Simulation summary

We ran r2SCAN+rVV10 on Co2Ir3Rh3Zr8 (Cm) and found that its calculated band gap is 0.0 eV. We ran HSE12s+SOC on the (110) surface of Hf2VC3 (I4/mmm) (9.0 Å film) and found that its calculated band gap is 0.0 eV. When the (1 0 0) MgSe5Zn4 surface (I-4) (9.0 Å thick film) is calculated with HSE06 hybrid DFT, the calculated band gap is 2.2 eV. When the (100) surface of SrPdSi3 (I4mm) (6.4 Å film) is calculated with HSEsol, the calculated band gap is 0.0 eV.